{"formula": "Ba2ZrIrO6", "sg": "Fm-3m", "xc": "r²SCAN", "shortest Ir–O bond length [Å]": 2.01, "shortest Zr–O bond length [Å]": 2.09, "shortest Ba–O bond length [Å]": 2.90}
{"formula": "orthorhombic ordered Ta₀.₅Nb₀.₅Ga", "sg": "Pmc2₁", "xc": "r²SCAN", "absolute value of eQV_zz/h at the niobium nucleus [MHz]": 21.9, "highest nuclear quadrupole resonance frequency of niobium [MHz]": 3.46}